DFT results

The (11-20) surface of PtPdNi2Si2 [P3m1] (3.9 Å film) was studied in LDA, where its work function equals 4.93 eV.

A nanosheet of SnZrS4 [P2/m, #10] (2-layer) was studied in PBE+D3(BJ), where its cleavage energy equals 0.37 J/m2.

NaLiSbNbO6 [R3] was studied in GGA-PBE, where its volume equals 11.5 Å³/atom.

Within r²SCAN, the marcasite-type osmium diphosphide(010) surface [Pnnm, #58] (11.8-Å-thick slab) is found to have an ionization energy of 5.56 eV.

Within rev-vdW-DF2, 1T-CrTe2 [P-3m1] is found to have a density of states within about 0.2 eV of the Fermi level of 0.508 states/eV per atom, a mean Fermi velocity of 5.193 10⁵ m/s, a spin polarisation near the Fermi level of 48.55 % and a largest spin moment on one atom of 2.663 μB.

The (001) face of valentinite (antimony trioxide) (8.1-Å-thick slab) was studied in GGA-PBE, where its electron affinity equals 3.32 eV.

Within HSE, ScBaO2I [Cmcm, #63] is found to have a calculated widest gap near the Fermi level of 4.181 eV and a calculated gap between filled and empty levels of 4.181 eV.

The (100) surface of TaMoN [P4/nmm] (6.2 Å film) was studied in GGA-PBE, where its density of states within about 0.2 eV of the Fermi level equals 0.695 states/eV per atom.

AlGa2AsSb2 [Imm2, #44] was studied in MACE-MPA-0 (machine-learned potential) (remark: without LO-TO splitting), where its highest zone-center phonon frequency equals 304 cm-1.

Within GGA-PBEsol, YSc2AlN4 [P2/m] is found to have a lattice constant a of 5.505 Å, a lattice constant b of 3.180 Å and a lattice constant c of 5.544 Å.

A nanosheet of GeSb2Se4 [R3m, #160] (1L) was studied in LDA (remark: doubtful), where its ionization energy equals 4.98 eV.

RbCdF3 [Pm-3m] was studied in revPBE+D3, where its calculated band gap equals 3.35 eV.

Within HSE06@PBE, the Zn3S2Se(100) surface [Imm2, #44] (7.6-Å-thick slab) is found to have a calculated band gap of 3.57 eV.

As measured, AlN (P63mc) has an ionisation energy of 9.5 eV (air-exposed epitaxial film, unchanged after sputter and anneal, synchrotron ARUPS). the layered hexagonal aluminum nitride(10-10) surface [P6_3/mmc, #194] (5.7-Å-thick slab) was studied in HSE06@PBE, where its ionization energy equals 5.84 eV.

Within rVV10, a nanosheet of Cd2AsPSe6 [R3, #146] (2-layer) is found to have a calculated smallest direct gap of 0.902 eV.

Within PW91, a (010) film of MgZnO2 (about 11 Å thick ({10-10} on the underlying hexagonal axes), with Sn for the outermost Mg) is found to have an electron affinity of 3.28 eV.

Within PET-OMat-S (machine-learned potential), a neutral Sn vacancy (next to 4 Si) in ordered Sn0.25Ge0.125Si0.625 [Amm2, #38] (32-atom host supercell, chemical potentials taken from the elemental phases) (remark: doubtful: the cell, or its vacuum, may be too small for this result) is found to have a formation energy of 2.53 eV.

Within GGA-PBE, the MoW2Si6(010) surface [Immm, #71] (7.9-Å-thick slab) is found to have a density of states within about 0.2 eV of the Fermi level of 0.538 states/eV per atom.

In the lab, AlAs (F-43m) shows an ionisation energy of 6 eV. Within r²SCAN, the (110) surface of zinc-blende AlAs [F-43m] (18.2 Å film) is found to have an ionization energy of 5.62 eV.

Within GGA-PBEsol, Au6AsPS6 [R3, #146] is found to have a static dielectric constant of 12.2.

the VTa2C3(010) surface [Immm, #71] (10.9-Å-thick slab) was studied in PET-MAD-S 1.6 (machine-learned potential), where its surface energy equals 1.56 J/m2.

A neutral Pd-on-Mg antisite in α-MgPd3 [I4/mmm] (32-atom cell, Pd-rich) was studied in GGA-PBE, where its formation energy equals -0.17 eV.

ZnLi2Si3 [P3m1, #156] was studied in PET-OMat-S (machine-learned potential), where its bulk modulus equals 66 GPa.

Within r2SCAN+D3(BJ)-ATM, a Sb-on-Sn substitution in SnZrBa2O6 [Fm-3m, #225] (substituted fraction x = 1/4) (remark: doubtful) is found to have a net spin moment of the cell of 0.407 μB and a largest spin moment on one atom of 0.072 μB.

boron arsenide [P6_3/mmc, #194] was studied in rev-vdW-DF2 (remark: doubtful), where its lattice constant c equals 7.358 Å.

the hcp iridium(0001) surface (15.6-Å-thick slab) was studied in vdW-DF-C09, where its density of states within about 0.2 eV of the Fermi level equals 1.282 states/eV per atom.

A nanosheet of HfSSe [P3m1, #156] (2-layer) was studied in GGA-PBEsol, where its ionization energy equals 5.68 eV.

the TiHf2CN2(10-10) surface [P-3m1, #164] (11.0-Å-thick slab) was studied in GGA-PBEsol, where its calculated band gap equals 0.00 eV.

Within rVV10, a neutral W vacancy (next to 2 S and 4 Se) in W2Mo3S3Se7 [Cm] (30-atom cell, from the pure elements) (remark: doubtful: it relaxed to a cell whose proportions differ from the given one's by over 8%) is found to have a formation energy of 4.50 eV.

Within r2SCAN+rVV10, MoNbS2Se2 [P3m1, #156] (remark: doubtful) is found to have a density of states within about 0.4 eV of the Fermi level of 0.368 states/eV per atom.

the gold(III) oxide(010) surface [Fdd2, #43] (12.8-Å-thick slab) was studied in GGA-PBE, where its electron affinity equals 6.11 eV.

Experimentally, FeNi3 (Cu3Au type, Pm-3m) has a saturation moment per atom of 1.2 μB (ordered, approximate). FeNi3 [I4/mmm, #139] was studied in LDA, where its net magnetic moment equals 1.08 μB/atom.